Relaxed structures from a DFT study of one Cs atom on free-standing monolayer 1T-HfS2 with one S vacancy in the upper face

They can include metastable forms and reference structures, such as a clean host or a free molecule. Learned potentials proposed many of the starting structures, and made any amorphous part.

A slab (CsHf16S31, net moment 1 μB), relaxed in r2SCAN+rVV10:
48
Lattice="14.5334 0 0 -7.2667 12.5863 0 0 0 17" pbc="T T F"
S 3.813 2.169 5.702
S 10.785 2.159 5.658
S 7.293 8.199 5.708
S -1.777 5.239 5.839
S 9.08 5.22 5.836
S 1.84 11.511 5.838
S 0.038 2.014 5.87
S 7.283 2.105 5.857
S 1.867 5.239 5.852
S 5.481 5.223 5.873
S 3.664 8.34 5.867
S -3.597 8.358 5.866
S 0.036 8.363 5.859
S -1.772 11.52 5.853
S 5.539 11.549 5.863
S -5.478 11.554 5.877
Hf 2.119 1.183 7.014
Hf 12.491 1.189 6.97
Hf 7.309 10.161 7.019
Hf 5.55 1.025 7.324
Hf 9.034 1.021 7.261
Hf 0.054 4.203 7.261
Hf 3.698 4.237 7.344
Hf 7.278 4.191 7.332
Hf 10.898 4.258 7.251
Hf -1.782 7.328 7.294
Hf 1.844 7.325 7.309
Hf 5.449 7.263 7.346
Hf 9.154 7.257 7.319
Hf 3.648 10.434 7.254
Hf -3.59 10.463 7.282
Hf 0.029 10.459 7.288
S 11.012 0.02 8.632
S 3.597 0.025 8.656
S 1.841 3.039 8.66
S 12.753 3.041 8.651
S 9.123 3.128 8.731
S 0.029 6.245 8.743
S -1.799 9.433 8.745
S 5.554 9.48 8.657
S 9.046 9.464 8.667
S 5.489 3.127 8.779
S -3.587 6.257 8.799
S 3.665 6.28 8.828
S 7.307 6.276 8.768
S 1.876 9.444 8.756
S 0.06 12.579 8.8
Cs 10.889 2.084 11.342

A slab (CsHf16S31, net moment 1 μB), relaxed in r2SCAN+rVV10:
48
Lattice="14.5334 0 0 -7.2667 12.5863 0 0 0 17" pbc="T T F"
S 3.784 2.184 5.7
S 10.749 2.184 5.671
S 7.267 8.216 5.676
S -1.829 5.244 5.842
S 1.829 5.228 5.823
S 3.634 8.349 5.803
S -0.007 8.381 5.815
S -1.827 11.56 5.825
S 1.787 11.557 5.789
S 5.519 11.578 5.809
S 0.006 2.029 5.855
S 7.249 2.128 5.872
S 5.469 5.213 5.86
S 9.057 5.228 5.864
S -3.641 8.377 5.853
S -5.507 11.577 5.853
Hf 2.081 1.21 7.006
Hf 12.462 1.215 6.971
Hf 7.277 10.186 6.977
Hf 3.612 10.476 7.127
Hf 1.809 7.312 7.236
Hf -0.028 10.495 7.226
Hf 5.512 1.052 7.333
Hf 9.002 1.061 7.288
Hf 0.005 4.203 7.266
Hf 3.668 4.254 7.33
Hf 10.865 4.26 7.312
Hf -1.812 7.344 7.26
Hf 5.418 7.261 7.29
Hf 9.117 7.278 7.313
Hf -3.623 10.486 7.266
Hf 7.259 4.193 7.369
S 3.553 0.041 8.647
S 10.98 0.015 8.6
S 12.72 3.045 8.643
S 5.499 9.508 8.611
S 8.997 9.498 8.643
S 1.81 3.059 8.659
S 0.007 6.281 8.709
S -1.824 9.457 8.716
S 1.846 9.461 8.676
S 5.443 3.144 8.792
S 9.096 3.129 8.763
S -3.625 6.302 8.793
S 3.623 6.33 8.791
S 7.258 6.316 8.756
S 0.021 12.568 8.789
Cs 3.61 10.482 11.329

A slab (CsHf16S31, net moment 1 μB), relaxed in r2SCAN+rVV10:
48
Lattice="14.5334 0 0 -7.2667 12.5863 0 0 0 17" pbc="T T F"
S -0.006 2.111 6.087
S 3.782 2.189 6.12
S 10.748 2.185 6.118
S 7.261 8.216 6.121
S -5.447 11.535 6.081
S 5.435 11.534 6.087
S -1.857 5.247 6.235
S 1.852 5.252 6.25
S -3.654 8.35 6.246
S 0.001 8.389 6.25
S -1.792 11.575 6.245
S 1.793 11.57 6.235
S 7.264 2.132 6.33
S 5.478 5.228 6.309
S 9.051 5.228 6.329
S 3.644 8.355 6.251
Hf 1.973 1.149 7.284
Hf 12.555 1.142 7.287
Hf 7.258 10.302 7.287
Hf 0.001 4.214 7.619
Hf -3.611 10.476 7.603
Hf 3.617 10.478 7.619
Hf 5.486 1.053 7.739
Hf 9.042 1.05 7.739
Hf 3.657 4.232 7.737
Hf 10.878 4.23 7.739
Hf -1.814 7.344 7.678
Hf 1.819 7.34 7.688
Hf 5.43 7.302 7.738
Hf 9.098 7.308 7.739
Hf -0.001 10.486 7.678
Hf 7.259 4.199 7.829
S 3.468 0.025 8.994
S 11.058 0.03 9.001
S 1.755 2.987 9.017
S 12.769 2.994 9.002
S 5.556 9.572 9.018
S 8.98 9.57 8.995
S -0.002 6.253 9.107
S -1.857 9.463 9.118
S 1.85 9.462 9.108
S 5.414 3.126 9.207
S 9.115 3.128 9.216
S -3.623 6.305 9.192
S 3.611 6.306 9.197
S 7.267 6.335 9.206
S -0.004 12.572 9.193
Cs 0.005 0.01 10.919

A slab (CsHf16S31, net moment 1 μB), relaxed in r2SCAN+rVV10:
48
Lattice="14.5334 0 0 -7.2667 12.5863 0 0 0 17" pbc="T T F"
Cs 12.808 0.973 5.654
S 3.77 2.182 8.224
S 7.261 8.233 8.231
S 10.791 2.161 8.287
S 7.28 2.116 8.411
S -1.827 5.229 8.384
S 1.81 5.243 8.386
S 5.464 5.236 8.393
S 9.075 5.224 8.401
S -3.64 8.373 8.367
S 0.001 8.387 8.357
S 3.634 8.396 8.398
S -5.533 11.585 8.393
S -1.807 11.551 8.357
S 1.827 11.554 8.386
S -0.04 2.021 8.475
S 5.499 11.612 8.474
Hf 2.094 1.209 9.568
Hf 7.274 10.17 9.579
Hf 12.431 1.223 9.72
Hf -1.817 7.349 9.802
Hf 1.807 7.345 9.811
Hf -3.614 10.478 9.778
Hf -0.008 10.484 9.799
Hf 5.523 1.048 9.851
Hf 8.995 1.04 9.897
Hf -0.002 4.234 9.858
Hf 7.269 4.196 9.896
Hf 3.665 4.266 9.861
Hf 10.865 4.282 9.897
Hf 5.407 7.278 9.86
Hf 9.122 7.275 9.852
Hf 3.597 10.469 9.859
S 3.566 0.033 11.168
S 1.816 3.062 11.205
S -1.846 9.461 11.25
S 5.522 9.487 11.207
S 9.027 9.488 11.181
S 10.925 0.022 11.26
S 5.437 3.143 11.292
S 12.716 3.117 11.273
S 9.078 3.152 11.321
S -3.626 6.332 11.346
S -0.009 6.306 11.267
S 3.615 6.309 11.335
S 7.266 6.31 11.286
S 1.803 9.448 11.276
S -0.025 12.573 11.344

A slab (CsHf16S31, net moment 1 μB), relaxed in r2SCAN+rVV10:
48
Lattice="14.5334 0 0 -7.2667 12.5863 0 0 0 17" pbc="T T F"
Cs 3.573 10.447 5.692
S 3.785 2.185 8.182
S 10.749 2.169 8.176
S 7.252 8.226 8.184
S 5.469 5.246 8.347
S 9.063 5.233 8.343
S -1.823 5.251 8.304
S 1.831 5.265 8.34
S -3.636 8.381 8.321
S 0.021 8.402 8.333
S -1.794 11.542 8.346
S -0.013 2.016 8.353
S 7.274 2.111 8.359
S 3.636 8.397 8.381
S 1.824 11.535 8.371
S -5.531 11.568 8.359
S 5.488 11.56 8.391
Hf 2.083 1.214 9.5
Hf 12.442 1.22 9.516
Hf 7.268 10.165 9.529
Hf -0.007 4.207 9.747
Hf 5.525 1.046 9.819
Hf 9.01 1.066 9.846
Hf 7.268 4.196 9.843
Hf 3.668 4.269 9.812
Hf 10.869 4.267 9.796
Hf -1.818 7.34 9.754
Hf 1.795 7.329 9.805
Hf 5.425 7.266 9.849
Hf 9.127 7.277 9.801
Hf -3.624 10.479 9.751
Hf -0.021 10.477 9.81
Hf 3.62 10.482 9.891
S 3.551 0.04 11.126
S 1.806 3.063 11.137
S 12.708 3.085 11.132
S 9.024 9.47 11.135
S 10.977 0.067 11.177
S 5.439 3.146 11.24
S -0.021 6.265 11.216
S -1.855 9.443 11.231
S 5.539 9.482 11.194
S 7.255 0 11.308
S 9.091 3.163 11.264
S -3.631 6.301 11.279
S 3.614 6.298 11.308
S 7.281 6.297 11.255
S 1.809 9.438 11.26

A slab (CsHf16S31, net moment 1 μB), relaxed in r2SCAN+rVV10:
48
Lattice="14.5334 0 0 -7.2667 12.5863 0 0 0 17" pbc="T T F"
Cs -7.255 12.581 5.684
S 3.761 2.17 8.221
S 10.77 2.173 8.21
S 7.268 8.244 8.221
S -1.82 5.242 8.349
S 0.002 8.389 8.338
S 1.816 11.541 8.348
S 0 2.025 8.416
S 7.266 2.115 8.379
S 1.821 5.243 8.359
S 5.466 5.235 8.364
S 9.067 5.235 8.378
S -3.64 8.387 8.365
S 3.636 8.386 8.36
S -1.817 11.545 8.364
S -5.52 11.578 8.419
S 5.514 11.574 8.416
Hf 2.095 1.224 9.599
Hf 12.43 1.215 9.581
Hf 7.255 10.159 9.599
Hf 5.527 1.049 9.843
Hf 9.004 1.043 9.84
Hf 0 4.237 9.816
Hf 3.669 4.272 9.838
Hf 10.865 4.268 9.84
Hf -1.812 7.341 9.782
Hf 1.813 7.343 9.783
Hf 5.402 7.272 9.838
Hf 9.122 7.275 9.842
Hf -3.592 10.465 9.815
Hf 0.003 10.485 9.782
Hf 3.596 10.467 9.814
Hf 7.265 4.196 9.869
S 3.572 0.031 11.182
S 10.956 0.036 11.18
S 1.806 3.084 11.201
S 12.713 3.08 11.182
S -0.005 6.293 11.243
S 1.815 9.444 11.243
S 5.499 9.481 11.2
S 9.026 9.478 11.183
S 5.44 3.146 11.27
S 9.086 3.145 11.278
S -3.626 6.305 11.316
S 3.608 6.308 11.316
S 7.262 6.303 11.268
S -1.825 9.445 11.256
S -0.006 12.574 11.316
